Calculated properties

crystal	symmetry	method	result
rhombohedral lithium technetium bromide Li₂TcBr₆	R3̄, No. 148	r2SCAN+rVV10	principal EFG component V_zz at the Li site 0.00 ×10²¹ V/m²; principal EFG component V_zz at the Tc site -0.21 ×10²¹ V/m²; quadrupole asymmetry parameter for technetium 0.69; abs(C_Q) for Tc 0.659 MHz; max. NQR freq. (Tc) 0.106 MHz; principal EFG component V_zz at the Br site 30.2 ×10²¹ V/m²
monoclinic C₃H₆ClNO	P2₁/c, No. 14	r2SCAN+rVV10	principal EFG component V_zz at the O site -12.7 ×10²¹ V/m²; quadrupole asymmetry parameter for oxygen 0.63; abs(C_Q) for O 7.89 MHz; max. NQR freq. (O) 2.22 MHz; principal EFG component V_zz at the N site -5.14 ×10²¹ V/m²; quadrupole asymmetry parameter for nitrogen 0.42